## Mg3ZnO4 (space group C2/m), neutral Zn vacancy, 32-atom cell
rev-vdW-DF2 results
total magnetization of the cell: 2 μ_B
largest local spin magnetic moment μ_spin: 0.216 μ_B

## Cu₆Zn (space group R-3), Li substituting for Zn, 1/4 substitution
HISS results
density of states within about 0.4 eV of the Fermi energy: 0.220 states/eV per atom

## Ta₂IrAl₃ (space group P6₃/mmc)
DFT (r2SCAN) results
formation enthalpy: -0.66 eV per atom

## Ti₅TaN₆ (space group C2/m)
DFT-PBEsol results
density of states within about 0.4 eV of the Fermi energy: 0.422 states/eV per atom
Voigt–Reuss–Hill shear modulus: 194.3 GPa
VRH-averaged elastic modulus E: 481.6 GPa
VRH Poisson's ratio: 0.239
v_L (polycrystal): 8.787 km s⁻¹
transverse wave speed c_T in a polycrystalline solid: 5.146 km s⁻¹

## MgHg2STe2 (space group P1)
DFT (r2SCAN) results
average volume per atom: 31.3 Å³/atom

## La₅As₄Bi (space group I4/mmm), (110)-oriented surface, film thickness 12.4 Å
DFT-PBEsol results
surface formation energy: 0.59 J m-2

## Cu₅SnAs (space group P4/mmm), neutral vacant As site, 28 atoms per supercell, pure elements as reference
TM results
remark: doubtful: it includes the strain energy of another functional's geometry
energy of formation: 1.91 eV

## La3FeC3 (space group Cmcm), (001) surface, 13.6 Å film
PET-OMat-S (machine-learned potential) results
surface formation energy: 0.65 J m-2